First-principles data

When SnO (P4/nmm) is measured, the ionisation energy is 4.65 eV (film, p-type, measured in air, photoelectron spectroscopy in air). At the r²SCAN+rVV10 level, a sheet of α-SnO (P4/nmm) (5 layers) shows an ionization energy of 4.25 eV. In the lab, GaS (P63/mmc) shows an ionisation energy of 6.5 eV. At the PBE+rVV10L level, an ultrathin sheet of β-gallium monosulfide (P6_3/mmc) (1 monolayer) shows an ionization energy of 6.31 eV. At the HSE06@PBE level, a sheet of InGaSSe (P63mc) (2 layers) (remark: doubtful) shows an ionization energy of 6.39 eV. At the HSE06+D3(BJ)-ATM level, orthorhombic lanthanum scandium oxide(001) surface (Pnma) (11.3 Å thin film) shows an ionization energy of 6.43 eV. At the PBE+D3(BJ) level, an ultrathin sheet of Sn3Se5S (remark: doubtful) shows an ionization energy of 5.84 eV. According to GGA-PBEsol, the (11-20) surface of Al2AsSb (P3m1) (4.2 Å film) has an ionization energy of 5.32 eV. According to RPBE, tantalum(V) oxide(010) surface (Pmmn) (19.5 Å thin film) has an ionization energy of 5.46 eV. According to GGA-PBEsol, InGaN2(100) surface (Pmn2_1) (10.2 Å thin film) has an ionization energy of 5.55 eV. At the r²SCAN level, zinc blende beryllium sulphide(110) surface (20.7 Å thin film) shows an ionization energy of 6.72 eV. According to HSE03, an ultrathin sheet of SnGeS2Se2 (P2/m) (1 monolayer) has an ionization energy of 6.22 eV. At the GGA-PBE level, Nb2AsP(010) surface (Imm2) (3.4 Å thin film) shows an ionization energy of 4.91 eV. When In2O3 (Ia-3) is measured, the ionisation energy is 8.15 eV. According to GGA-PBEsol, corundum-type indium sesquioxide(0001) surface (R-3c) (14.6 Å thin film) has an ionization energy of 6.43 eV. At the GGA-PBEsol level, germanium-I(111) surface (6.7 Å thick hydrogen-passivated film) shows an ionization energy of 4.63 eV. At the LDA level, an ultrathin sheet of PtPBr (P3m1) (N = 3 layers) (remark: doubtful) shows an ionization energy of 5.30 eV. At the HSE06@PBE level, In2PAs(110) surface (I-42d) (4.2 Å thin film) shows an ionization energy of 5.58 eV. At the GGA-PBE level, a (110) thin film of indium(III) arsenide (≈9 Å thick, As → P substitution at the outermost As sites) shows an ionization energy of 5.04 eV.